DFT results

r²SCAN+rVV10 run on Al0.58Si0.24Nb0.18O1.8 glass (remark: a learned potential made the glass) finished: mass density ρ_m = 3.258 g/cm^3, elastic modulus (E) = 101 GPa, cation coordination number (mean) = 4.48, mean nearest-neighbour bond distance = 1.787 Å, formation energy per atom = -3.05 eV atom⁻¹
a learned potential run on Si0.94Al0.06O1.97 glass finished: ρ_mass = 2.193 g/cm^3, atomic density (N) = 65.88 atoms/nm³, mean coordination number (CN) of cations = 3.995